Within r2SCAN+rVV10, one CO molecule in amorphous As2Se3 (at one cell's bottleneck, centred 2.17 Å from the nearest atom of the undisturbed glass, closest contact C to Se 3.07 Å, at the transition state) (remark: a learned potential made the glass) is found to have a highest harmonic eigenfrequency of the guest with the glass immobilised of 2140 cm-1, a 2nd highest guest harmonic frequency in the frozen-host approximation of 180 cm-1, a 3rd highest harmonic vibrational wavenumber of the guest in the rigid glass of 140 cm-1, a 4th highest harmonic vibrational wavenumber of the guest in the rigid glass of 100 cm-1 and a 5th highest harmonic vibrational wavenumber of the guest in the rigid glass of 80 cm-1.
Within PBE0-D3(BJ)/SMD//B3LYP-D4, the aqueous cleavage of the Si-Si bond of Si(OH)2-Si on an edge of a ten-atom cage cut from silicon and capped with H, as on a (100) face (a cluster model of silicon) by water (helped by NH3) (3 further explicit waters, etchant at 1 mol/L, associative path) (remark: this method missed its lab check) is found to have a Δ‡G at 25 °C (greatest increase from the reactants or any preceding local minimum) of 44.9 kJ/mol and a log10 of the pseudo-first-order Eyring rate constant per bond in s⁻¹ at 25 °C and 1 mol/L etchant of 4.9.
the reaction TiCpCl3* → TiCl3* + (Cp)* on Al-terminated Al3Ti(110) precovered with 17.1 H per nm² (1.4 nm² cell) was studied in harmonic transition-state theory on optB88-vdW//rev-vdW-DF2 (remark: the same calculation in rev-vdW-DF2 missed its lab check on clean surfaces' barriers; the layer rearranges into a higher form than its reference, and a lower one may exist; the search may have missed a lower arrangement of the layer; the path may rise further; any barrier to entering the layer is left out; only an estimate, as no saddle converged; may be too fast, as any rise to the separated fragments isn't counted), where its log10 of the probability of reaction per impinging gas molecule at 300 °C, provided the layer does not block it equals -6.1.
Within HSE06, the O<sub>i</sub> defect in monoclinic ZrO<sub>2</sub> (space group P2<sub>1</sub>/c) (net spin 0 μB at charge 0 and 1 μB at charge -1) (remark: one charge is never the lowest (negative U)) is found to have an acceptor ionization energy (-1/0) of 2.95 eV and a (-1/0) defect level below the bottom of the conduction band of 2.34 eV.
a co-substituted Mg/Hf pair on two Ga sites at the 180° ferroelectric domain wall parallel to (21-30) in wurtzite GaN (an IDB* with a kink every 2½ cells, whose step moves those kinks, charge 0, defect at (0.333, 0.667, 0) and (-0.667, -0.333, 0) of the non-polar parent's cell, one defect per 87 Å² of wall) was studied in PBEsol on r2SCAN+rVV10 geometries (remark: not checked against measurements), where its E<sub>b</sub> to the domain wall (positive if attractive) equals 0.128 eV and its energy difference between the two domains (absolute value) equals 0.000 eV.
Within r2SCAN+rVV10, (Zn, Ge) co-doped layered hexagonal AlN with 16.7% Zn and 16.7% Ge on the cation sites, layers held flat (stress-free, one quasi-random Al32Zn8Ge8N48 cell) (remark: not checked against measurements) is found to have a relative energy (wurtzite phase = 0) of 334.7 meV per formula unit.
Within r2SCAN, V<sub>Ga</sub>-Be<sub>Ga</sub> in zincblende GaAs (space group F-43m) (charge -1, Cs symmetry, local vibrational mode: the 3rd highest of 3) (remark: the ground state's spin is unsure) is found to have a kinetic energy distribution (KED) fraction for the Be atom in the defect of 0.93, a fractional contribution to the kinetic energy of the mode from one arsenic atom located 2.31 Å from the defect beryllium of 0.04, a fractional contribution to the kinetic energy of the mode from one arsenic atom located 2.29 Å from the defect beryllium of 0.02 and an angle between ⟨110⟩ and the displacement of the defect Be atom of 13 deg.
Within PBEsol at r2SCAN's lattice, F<sub>N</sub>-Be<sub>Ga</sub> in hexagonal GaN (charge -1, C1 but nearly Cs symmetry, local vibrational mode: the highest of 4) (remark: may lie within the host's longitudinal optical band) is found to have a harmonic vibrational frequency of 731 cm-1.
S on O's site in HfZrO4 (space group Pc) (polar orthorhombic phase, Hf and Zr in alternate (001) planes, charge -1, spin 1/2, on the O site with 1 Hf and 2 Zr at a mean 2.11 Å, about C1 symmetry, nucleus: Zr with 7 O at 2.01 to 2.34 Å, 3.83 Å from the atom with the most spin) was studied in PBEsol on HSE06 geometries (remark: hardly checked against measurements for such a metal; much of the isotropic part may be the PAW potential's error; the isotropic part is numerically unsure by about 3 MHz; the orbital term is left out, and may be large; the isotropic part lacks core polarization), where its isotropic hyperfine parameter a for zirconium-91 equals 4.96 MHz.
A neutral Ge atom on In's site in bare InN(0001)-2×2 surface with In adatoms (1.30 nm² cell) was studied in r2SCAN+rVV10 (remark: the polar slab has an unscreened field), where its Bader charge of the Ge atom (in an adatom's place) equals -0.23 e, its Bader charge of the Ge atom (in the top atomic layer (a site that bears an adatom)) equals 1.25 e, its Bader charge of the Ge atom (in the top atomic layer (a threefold site)) equals 1.83 e, its Ge Bader charge, third atomic layer equals 2.02 e and its Bader atomic charge of Ge in the fifth atomic layer from the surface equals 2.02 e.
Within r2SCAN+rVV10//rev-vdW-DF2, the elementary step SiHCl<sub>3</sub>* → SiCl<sub>3</sub>* + H* on the Si termination of tetragonal MoSi<sub>2</sub>(112) at 16.9 nm⁻² F precoverage (1.24 nm² cell) (remark: the same calculation in rev-vdW-DF2 missed its lab check on clean surfaces' barriers; the surface itself rearranges; the layer rearranges into a higher form than its reference, and a lower one may exist; the layer has a lower arrangement that the search missed; may include a further rebuilding of the surface; further bonds break past the saddle) is found to have a reverse activation barrier from the separately adsorbed products of 2.62 eV.
Si-Si bond oxidation by H<sub>2</sub>O<sub>2</sub> with F⁻ ions in aqueous solution, SiF<sub>3</sub>-SiH<sub>3</sub> cluster model of silicon (3 further explicit waters, etchant at 1 mol/L, its parts already together, multistep oxidation) was studied in ωB97M-V/SMD//B3LYP-D4 (remark: this method missed its lab check; the change with temperature is unreliable), where its Δ‡G at 80 °C (greatest increase from the reactants or any preceding local minimum) equals 64.9 kJ/mol and its log₁₀(k<sub>TST</sub>/s⁻¹) per bond (80 °C, [preassociated etchant] = 1 M) equals 3.3.
Within ωB97M-V/C-PCM//B3LYP-D4, the aqueous cleavage of the Si-O bond of SiF3-OSi(OH)3 (a cluster model of SiO2) by H3PO4 (no further explicit waters, etchant at 1 mol/L, associative path) (remark: this method missed its lab check) is found to have a Δ‡G at 25 °C (greatest increase from the reactants or any preceding local minimum) of 59.6 kJ/mol and a log10 of the pseudo-first-order Eyring rate constant per bond in s⁻¹ at 25 °C and 1 mol/L etchant of 2.4.
Within rev-vdW-DF2, the transition state for diffusion of F into the Si-terminated C49-TiSi2(021) surface (axes a < c < b, 1.2 F atoms/nm², between its most stable site on the surface and that up to 2.37 Å deep) (remark: the real surface would probably be partly covered by its own adatoms) is found to have a vertical offset of F above the highest atoms of the clean substrate of -1.67 Å, a shortest F–Si distance of 1.79 Å, a shortest F–Ti distance of 2.09 Å and a net Bader charge of F of -0.93 e.
Within r2SCAN, the recoil ejection of MoF from the surface of monolayer of MoS<sub>2</sub> with S replaced by F at 2.9 per nm² (kick along the outward normal to the group MoF as a whole with ligands that it shared with its neighbours, which has 3 Mo-S, 2 Mo-F and 1 F-Mo bonds to the surface and whose Mo lies 1.51 Å below the highest atom, 1.40 nm² cell at 0 K) is found to have a pre-recoil average Bader net charge of the fluorine atoms bonded to it of -0.67 e, a pre-recoil average Bader net charge of the molybdenum atoms bonded to it of 1.20 e and a pre-recoil average Bader net charge of the sulfur atoms bonded to it of -0.59 e.
Within RPBE, Cu substituting for Al at the coincidence interface of RuAl(110) with Ta-terminated WC-type TaN(0001) (one solute atom per 1.51 nm², matched at 6:10 surface cells, rotated by 24.7°, TaN strained by 1.6% and -0.5%) (remark: the same calculation in r2SCAN missed its lab check; an idealized interface, with no sites tried inside the TaN; the conductor would break within itself first) is found to have an effect of solute on work of separation, per solute atom, Rice-Wang (positive = cohesion-enhancing, negative = embrittling), RuAl-side fracture surface carrying the solute of 0.19 eV.